Computed values

Crystal, Symmetry, System, Theory, Remark, Result
wurtzite ZnO, P63mc, "Rh on Zn's site, neutral, 3 unpaired electrons, averaged over directions", r2SCAN + T-matrix and Boltzmann transport, this method missed its lab check; leaves out scattering by the defect's spin or reorientation, threshold defect concentration (lowering the lattice thermal conductivity at 300 K by 10%) 1e+19 cm⁻³; threshold defect concentration (lowering the lattice thermal conductivity at 300 K by 50%) 2.6e+20 cm⁻³
monoclinic zirconium oxide, P2_1/c, "As-on-Zr substitution, net spin 1 μB at charge 0 and 0 μB at charge -1", DD-r2SCAN, one charge is never the lowest (negative U); the host also self-traps holes; such values missed their lab check, vertical emission energy if radiative (hole capture at charge -1) 1.17 eV; vertical photoionization energy (hole release from charge 0) 3.60 eV
aluminum nitride, -, "C-on-N substitution adjacent to an Al vacancy, net spin 0 μB at charge +2 and 1 μB at charge +1", r2SCAN + one-dimensional multiphonon theory with HSE06 coupling, "it has rearranged away from the named sites; the same atoms are lower as another defect; one charge is never the lowest (negative U); an unsure charge correction; other routes probably dominate; such values missed their lab check badly, and real capture can be far faster", direct multiphonon capture cross-section at 300 K (electron capture at charge +2) 2.3e-20 cm²
"a-Si2N2O (1.7 NH2 nm⁻², 3.4 OH nm⁻², 3.4 NH nm⁻²)", -, "etch step (*N)(*O)2SiF + HF(g) → (*N)(*O)SiF2 + *OH (HF breaking the Si-O back bond), at the Si that starts bonded to F at 1.59, O at 1.62, O at 1.62 and N at 1.70 Å, whose 1.62 Å bond breaks, 1.18 nm² cell", rev-vdW-DF2//r2SCAN+rVV10, "not checked against measurements; its edge-sharing tetrahedra may be unusually reactive; one patch of a glass that a learned potential made; one site of one small amorphous model; the surface is metastable, as it has a lower form", reaction energy (from the separated reactants to the product) -0.34 eV
zirconium orthosilicate, I4_1/amd, "In at an interstitial site, in the lowest form on its migration path", DFT (r2SCAN), not checked against measurements, "relaxation volume (charge +1, Fermi level at the valence band top) 19.0 Å³; relaxation volume (charge +1, Fermi level at the conduction band bottom) 23.4 Å³"
Pt2Al3, P-3m1, "N at a vacancy of Pt near Pt on Al's site, replacing one 2d Al atom", DFT (r2SCAN), -, distance from the N defect atom to the nearest Pt site of the perfect lattice 1.38 Å
gas-phase dissociation TeMePh⁺ → TePh⁺ + CH3, -, -, ωB97M-V//ωB97X-D3(BJ), not checked against measurements, dissociation energy at 0 K 2.65 eV
1T-HfS2, P-3m1, "Ca on Hf's site, with the pure elements as reservoirs", r2SCAN+rVV10 with HSE06 band edges, not checked against measurements, formation energy with Fermi level in mid gap 2.07 eV; most stable charge with Fermi level in mid gap -2 e
GaAs (F-43m) with Zr on 3.12% of the Ga sites (6.9×10²⁰ cm⁻³), -, "periodic array of neutral dopants, at the undoped r2SCAN lattice, no spin-orbit coupling", DFT (r2SCAN), not checked against measurements; one dopant per cell can't show mixed charge states, number of free carriers per dopant in the host's bands 0.00
half-monolayer (2×1) phase of O in triply coordinated sites on Mo(110), -, "Si atom (bonded to 4 O) of intact adsorbed Si(OEt)4, coverage 0.89 per nm²", RPBE ΔSCF on r2SCAN+rVV10 geometries, "not checked against measurements; at best metastable, as a reacted form is lower", "core-level Si 2p3/2 binding-energy shift (relative to Si bonded to 4 O in gaseous Si(OEt)4, after adding the adsorbate-free surface's work function) 0.48 eV"
SiH2F2(a) → SiHF2(a) + H(a) on the Ir(100) facet, -, -, optB88-vdW//rev-vdW-DF2, "the same calculation in rev-vdW-DF2 missed its lab check; it probably has a faster way to split; no saddle, as the path falls straight to the products; a reactant or product has no intact minimum", energy of the proposed path's top relative to the gas-phase reactant -0.31 eV
gas-phase dissociation LaCl2(NHtBu) → LaCl(NHtBu) + Cl, -, -, CCSD(T)//ωB97X-D3(BJ), not checked against measurements, bond dissociation energy at 0 K 5.28 eV